We ran transition-state theory on optB88-vdW//r2SCAN+rVV10 on the reaction Hf(NEtMe)4 → C12H31HfN4* + H* (by C-H scission; Hf(NEtMe)4 = tetrakis(ethylmethylamido)hafnium) at a full inhibitor layer of ethanol (bound by EtOH → C2H5O* + ½ H2; 4.7 per nm²), less one molecule per cell, on clean copper (111) surface (1.48 nm² supercell, gas pressure 10 Pa) (remark: not checked against measurements; a product has no bond to the surface, and might desorb; assumes that the H is carried off; with estimated vibrations) and found that its log10 of the net rate per site in s⁻¹, ignoring competing reactions (150 °C) is -4.8, its log10 of the net rate per site in s⁻¹, ignoring competing reactions (250 °C) is -4.7 and its log10 of the net rate per site in s⁻¹, ignoring competing reactions (350 °C) is -4.6.

We ran transition-state theory on optB88-vdW//r2SCAN+rVV10 on the reaction C4H9S* → C4H8 + S* + H* at a full inhibitor layer of butanethiol (bound by BuSH + OH* → C4H9S* + H2O; 3.3 per nm²) on a-HfO2 (6.7 OH/nm²) (A = 1.19 nm² per cell) (remark: r2SCAN+rVV10 missed its lab check on layers' densities and losses; one patch of a glass that a learned potential made; with estimated vibrations) and found that its log10 of the net rate per site in s⁻¹, ignoring competing reactions (150 °C) is -9.7, its log10 of the net rate per site in s⁻¹, ignoring competing reactions (250 °C) is -5.4, its log10 of the net rate per site in s⁻¹, ignoring competing reactions (350 °C) is -2.5 and its log10 of the net rate per site in s⁻¹, ignoring competing reactions (450 °C) is -0.4.

We ran transition-state theory on r2SCAN+rVV10 on the reaction CH3S* + H2 → MeSH + H* at a full inhibitor layer of methanethiol (bound by MeSH → CH3S* + ½ H2; 7.8 per nm²) on clean molybdenum (110) surface (1.54 nm² supercell, gas pressure 10 Pa) (remark: this method missed its lab check on layers' densities and losses; the loss may only thin the layer) and found that its log10 of the net rate per site in s⁻¹, ignoring competing reactions (150 °C) is -9.5, its log10 of the net rate per site in s⁻¹, ignoring competing reactions (250 °C) is -7.2, its log10 of the net rate per site in s⁻¹, ignoring competing reactions (350 °C) is -5.7 and its log10 of the net rate per site in s⁻¹, ignoring competing reactions (450 °C) is -4.6.

We ran transition-state theory on optB88-vdW//r2SCAN+rVV10 on the reaction [C4H7O2]* + Mo(CO)6 → [C4H7O2]Mo(CO)5* + CO at a full inhibitor layer of butanoic acid (bound by nPrCOOH + NH2* → C4H7O2* + NH3; 4.3 per nm²), less one molecule per cell, on amorphous Si3N4 with 4.3 NH2 and 4.3 NH per nm² (1.16 nm² cell, gas at 10 Pa) (remark: not checked against measurements; its edge-sharing tetrahedra may be unusually reactive; one patch of a glass that a learned potential made; the slab has a lower form; with estimated vibrations) and found that its log10 of the net rate per site in s⁻¹, ignoring competing reactions (150 °C) is -7.1, its log10 of the net rate per site in s⁻¹, ignoring competing reactions (250 °C) is -5.8 and its log10 of the net rate per site in s⁻¹, ignoring competing reactions (350 °C) is -4.9.

We ran transition-state theory on optB88-vdW//r2SCAN+rVV10 on the reaction MoCp2H2 → C10H11Mo* + H* (by C-H scission; MoCp2H2 = bis(cyclopentadienyl)dihydridomolybdenum) at a full inhibitor layer of butanethiol (bound by BuSH → C4H9* + S* + ½ H2; 2.7 per nm²) on clean tungsten (110) surface (1.48 nm² supercell, gas pressure 10 Pa) (remark: not checked against measurements; from a constrained structure, not a true saddle; the inhibitors move aside, over an unknown barrier; the top may be a constrained point on the way into the layer; with estimated vibrations) and found that its log10 of the net rate per site in s⁻¹, ignoring competing reactions (150 °C) is -3.3, its log10 of the net rate per site in s⁻¹, ignoring competing reactions (250 °C) is -2.9 and its log10 of the net rate per site in s⁻¹, ignoring competing reactions (350 °C) is -2.5.

We ran transition-state theory on r2SCAN+rVV10 on the reaction O-H* + Hf(NO3)4 → O-Hf(NO3)3* + HNO3 on a-SiO2 (4.1 OH/nm²) (1.45 nm² supercell, gas pressure 10 Pa) (remark: this method missed its lab check on sticking probabilities; one patch of a glass that a learned potential made; the slab has a lower form) and found that its log10 of the net rate per site in s⁻¹, ignoring competing reactions (150 °C) is 1.3, its log10 of the net rate per site in s⁻¹, ignoring competing reactions (250 °C) is 1.4, its log10 of the net rate per site in s⁻¹, ignoring competing reactions (350 °C) is 0.9 and its log10 of the net rate per site in s⁻¹, ignoring competing reactions (450 °C) is 0.4.

When the reaction Ru(tmm)(CO)3 → Ru(tmm)(CO)2* + CO (Ru(tmm)(CO)3 = tricarbonyl(trimethylenemethane)ruthenium) at a full inhibitor layer of (dimethylamino)trimethylsilane (bound by SiMe3(NMe2) + H* → SiC3H9* + C2H7N; 2.7 per nm²), less one molecule per cell, on a-Al2O3 (7.2 OH/nm²) (1.11 nm² supercell, gas pressure 10 Pa) is calculated with transition-state theory on r2SCAN+rVV10 (remark: not checked against measurements; one patch of a glass that a learned potential made; the slab has a lower form; with estimated vibrations), the log10 of the net rate per site in s⁻¹, ignoring competing reactions (150 °C) is -12.9, the log10 of the net rate per site in s⁻¹, ignoring competing reactions (250 °C) is -10.6 and the log10 of the net rate per site in s⁻¹, ignoring competing reactions (350 °C) is -9.0.

When the reaction O-H* + HfCp(OMe)3 → O-Hf(C5H5)(OMe)2* + MeOH (HfCp(OMe)3 = (cyclopentadienyl)trimethoxohafnium) on amorphous Ta2O5 with 4.7 OH per nm² (1.27 nm² cell, gas at 10 Pa) is calculated with transition-state theory on r2SCAN+rVV10 (remark: this method missed its lab check on sticking probabilities; includes a rearrangement of the surface; one patch of a glass that a learned potential made; the slab has a lower form; with estimated vibrations), the log10 of the net rate per site in s⁻¹, ignoring competing reactions (150 °C) is 4.1, the log10 of the net rate per site in s⁻¹, ignoring competing reactions (250 °C) is 4.1, the log10 of the net rate per site in s⁻¹, ignoring competing reactions (350 °C) is 4.1 and the log10 of the net rate per site in s⁻¹, ignoring competing reactions (450 °C) is 4.0.